formula; space group; functional; reflectivity at 450 nm [%]; reflectivity at 550 nm [%]; reflectivity at 633 nm [%]; reflectivity at 650 nm [%]
Ca3ZrZn4; P4/mmm; DFT-r2SCAN; 48; 48; 55; 57
SrAu₄Sn₁₂; Im3̄; DFT-r2SCAN; 65; 68; 68; 68